Computed values

When grain-boundary diffusion of F along the Σ11 (113)[1-10] symmetric tilt boundary of fcc Ir is calculated with RPBE (remark: the same calculation in r2SCAN missed its lab check), the ΔE<sub>seg</sub> (reference: most stable solute site in bulk Ir, negative = segregation favored) is -1.08 eV.